Computed values

trigonal Fe2BiBa3O9 in P-3m1, no. 164 by r²SCAN+U → absolute local spin moment on Fe including SOC 3.77 μ_B